DFT results

Al₂F₁₅Sb₃ in P31m / DFT (r2SCAN) / magnetization M 0.00 μ_B/atom
Hf₂S₅ in Pbcn / r²SCAN+rVV10 / magnetization M 0.00 μ_B/atom
Ge₅O₁₂Si in P1̄ / DFT (r2SCAN) / magnetization M 0.00 μ_B/atom
CaS₂Sr in P4/nmm / DFT (r2SCAN) / magnetization M 0.00 μ_B/atom
NbAl2C3 in R3m / r²SCAN+rVV10 / magnetization M 0.00 μ_B/atom
AlBiO₆Ra₂ in Fm3̄m / DFT (r2SCAN) / magnetization M 0.00 μ_B/atom
CuMg₉O₁₀ in C2/m / r²SCAN+U / magnetization M 0.00 μ_B/atom
Sr2AlRuO6 in Fm-3m / DFT (r2SCAN) / magnetization M 0.00 μ_B/atom
Al₂S₆TaZn in Imma / r²SCAN+rVV10 / magnetization M 0.00 μ_B/atom
Ag₂N₂SeTeTh₂ in P4/nmm / DFT (r2SCAN) / magnetization M 0.00 μ_B/atom
MnN₄NiTi₂ in Pmmn / DFT (r2SCAN) / magnetization M 0.00 μ_B/atom
Ba2Ir2S5 in Pca21 / DFT (r2SCAN) / magnetization M 0.00 μ_B/atom
FeAl2Ge in Cmc21 / DFT (r2SCAN) / magnetization M 0.00 μ_B/atom
Ba₃Ir₂O₉ in P6₃/mmc / DFT (r2SCAN) (remark: the magnetic order is undecided) / magnetization M 0.00 μ_B/atom
Ta2MoC2 in P4/mmm / DFT (r2SCAN) / magnetization M 0.00 μ_B/atom
GeB2Se5 in Cmc21 / r²SCAN+rVV10 / magnetization M 0.00 μ_B/atom